Formula; Functional; Remark; Shortest interfacial Hf–N bond, adsorbate Hf to surface N [Å]; Nearest-neighbor distance from adsorbate Hf to surface Hf [Å]; Shortest interfacial Br–Hf bond, adsorbate Br to surface Hf [Å]; Shortest interfacial N–Hf bond, adsorbate N to surface Hf [Å]; Hf–Br bond length in the adsorbate [Å]; Hf–N bond length in the adsorbate [Å]
HfNBr₂ on Hf/N-terminated HfN(100); rev-vdW-DF2; the program warned about an electronic state; 2.13; 2.99; 2.85; 2.01; 2.64; 1.86